Computed values

Sn3Co2Mn (Cmmm, orthorhombic) by DFT-r2SCAN => net spin moment 0.00 μB per atom
AuRh5C4 (P21/c, monoclinic) by DFT-r2SCAN (remark: the magnetic order is undecided) => net spin moment 0.03 μB per atom
WCrTc2 (Fm-3m) by DFT-r2SCAN => net spin moment 0.00 μB per atom
BePt4Pd6Co4 (I4/mmm, tetragonal) by DFT-r2SCAN => net spin moment 0.66 μB per atom
Ni2YC2 (Cmcm, orthorhombic) by DFT-r2SCAN => net spin moment 0.00 μB per atom
AuTaO4 (P21/c) by r²SCAN+rVV10 => net spin moment 0.00 μB per atom
MoCu2O5 (P21/c, monoclinic) by r²SCAN+U => net spin moment 0.00 μB per atom
Sn2SiTe6 (P63/mcm, hexagonal) by r²SCAN+rVV10 => net spin moment 0.00 μB per atom
MnTi2Sc (P63/mmc, hexagonal) by DFT-r2SCAN => net spin moment 0.64 μB per atom
PtSi2As4 (C2/m) by r²SCAN+rVV10 => net spin moment 0.00 μB per atom
Mn2Be2Zn9As2Te10 (P-4m2, tetragonal) by r²SCAN+rVV10 => net spin moment 0.00 μB per atom
Al2Ni2O5 (C2/m, monoclinic) by r²SCAN+U => net spin moment 0.00 μB per atom
La2NbAg (P21/c) by DFT-r2SCAN => net spin moment 0.03 μB per atom
T2-Al2MgC2 by DFT-r2SCAN => net spin moment 0.00 μB per atom
Sn3CoSb3 (P1, triclinic) by r²SCAN+rVV10 => net spin moment 0.00 μB per atom
PdNb5 (Cmmm, orthorhombic) by DFT-r2SCAN => net spin moment 0.00 μB per atom